{"formula": "Ca2Au6Ge3", "sg": "P-62m", "xc": "PBEsol + spin-orbit coupling", "highest phonon energy ħω_max [meV]": 29}
{"formula": "SrPt3P", "sg": "P4/nmm", "xc": "r2SCAN", "highest phonon energy ħω_max [meV]": 54}
{"formula": "SrAu4Cd2", "sg": "I4/mmm", "xc": "PBEsol + spin-orbit coupling", "highest phonon energy ħω_max [meV]": 24}
{"formula": "AgAl2", "sg": "P-3m1", "xc": "r2SCAN", "highest phonon energy ħω_max [meV]": 43}
{"formula": "Hf2V3Ir", "sg": "R-3m", "xc": "PBEsol + spin-orbit coupling", "highest phonon energy ħω_max [meV]": 45}
{"formula": "2H-tin disulfide", "sg": "P-3m1", "case": "valence-band holes", "xc": "PBEsol on HSE06 bands + spin-orbit coupling", "highest phonon energy ħω_max [meV]": 43}
{"formula": "Ca3Ni7Zn2", "sg": "R-3m", "xc": "r2SCAN", "highest phonon energy ħω_max [meV]": 33}
{"formula": "Nb4GaSnC2", "sg": "P-6m2", "xc": "r2SCAN", "highest phonon energy ħω_max [meV]": 77}